compound  symmetry  method  calculated band gap with spin-orbit coupling [eV]
PtTaS5  Cmcm  HSE06  0.00
PbPt5Si  P4/mmm  r²SCAN  0.00
Zn2AuCa2As3  P6_3/mmc  HSE06  0.00
CaPtZn  P-62m  r²SCAN  0.00
InAuCa4N2  Amm2  HSE06  0.00
Zn4Ir  Im-3m  r²SCAN  0.00
In9Au4Ca11  Cmmm  r²SCAN  0.00
Sn4SrSe8  R-3m  r2SCAN+rVV10  0.00
Ba2BiSbSe5  Cmc21  r2SCAN+rVV10  0.00
Sn3GaPt2Ba2  Cm  r²SCAN  0.00
TlPd2Li4Ge  P-4m2  r²SCAN  0.00
ZrHfCa2Sb4  P2/m  HSE06  0.00
RbKHgZnAs2  P3m1  HSE06  0.25
Mo3TlTe3  P6_3/m  HSE06  0.00
Pt4YCa2Ge3  P-4m2  r²SCAN  0.00
ordered KSb0.5As0.5  Amm2  r2SCAN+rVV10  0.00
Pt3IrLa8Te4  R-3m  r2SCAN+rVV10  0.00
HfZrCoAs  P21/m  r²SCAN  0.00
H2ICl2  C2/c  HSE06  0.00
Ag8Zn2Sn  P2/m  r²SCAN  0.00
CuPt2Rh2  C2/m  r²SCAN  0.00
ScRhCuAu  Pmmm  r²SCAN  0.00
CuPt14Mo  P4/mmm  r²SCAN  0.00
Sr11CaSb9  Iba2  r2SCAN+rVV10  0.00